First-principles data

According to r2SCAN+rVV10 with HSE06 band edges, a Mg dopant on a Ga site (Mg_{Ga}) in ordered Ga0.2Al0.8Sb (Imm2, #44) (in the growth that favours it most) has a formation energy with Fermi level at valence band top (charge 0) of 0.94 eV and a formation energy with Fermi level at valence band top (charge -1) of 0.97 eV.